According to r2SCAN molecular dynamics, the recoil ejection of SiHBr from the surface of (100) silicon substrate, originally bare with buckled dimers in a p(2×2) pattern, that has taken up 5.1 × 10¹⁴ HBr/cm² (kick along the outward normal to the group SiHBr as a whole, which has 2 Si-Si bonds to the surface and whose Si lies 2.12 Å below the highest atom, 1.18 nm² cell at 0 K, one trajectory after a recoil of 10.37 eV) has a vertical displacement of SiHBr at 13.53 fs of 0.570 Å, a vertical displacement of SiHBr at 26.5 fs of 1.07 Å, a vertical displacement of SiHBr at 39.7 fs of 1.53 Å, a vertical displacement of SiHBr at 57.3 fs of 2.06 Å, a vertical displacement of SiHBr at 74.9 fs of 2.51 Å and a vertical displacement of SiHBr at 96.9 fs of 3.02 Å.